Simulation summary

crystal  space group  method  wavenumber of the most intense infrared band [cm^-1]  IIR of the strongest band [km/mol]  total IR intensity [km/mol]  wavenumber of the highest-lying longitudinal polar phonon [cm^-1]
rhombohedral Mg4Te3Se  R3m  r2SCAN+rVV10 and r2SCAN  252  999  2140  320
triclinic CuC3NH4I  P-1  r2SCAN+rVV10 and r2SCAN  1512  146  657  3161
rhombohedral Sn2MnZnO6  R3  r2SCAN+U and HSE06  452  1987  6561  654
triclinic Ti5Sr5O13  P-1  PBEsol+U  541  4902  47733  745
rhombohedral Ta2Ca3Na2O9  R32  DFT-r2SCAN  651  1659  11391  827
rhombohedral magnesium gallate  R3m  DFT-r2SCAN  376  1556  4414  729
tetragonal CaSr2PN  P4/mmm  DFT-r2SCAN  320  2225  5680  442
WO(PO4)  P212121  r2SCAN+U and HSE06  1054  2048  10810  1242
monoclinic VSr2S4  P2_1/m  r2SCAN+rVV10 and HSE06  444  600  2779  501
rhombohedral GaCdAsS  R3m  DFT-r2SCAN  312  394  1140  355
SrCeO3  Pnma  DFT-r2SCAN  367  976  5731  603
orthorhombic ZrInAgS4  Imma  DFT-r2SCAN  178  714  4081  349
orthorhombic BeSeO3·H2O  P2_12_12_1  DFT-r2SCAN  3362  1427  8139  3409
orthorhombic VBaO3Cl  Pnma  DFT-r2SCAN  273  1838  4371  1013
monoclinic WSrBa2O6  C2/m  DFT-r2SCAN  547  1513  10329  700
monoclinic PdPb2Br6  P2_1/c  r2SCAN+rVV10 and r2SCAN  36  164  1043  250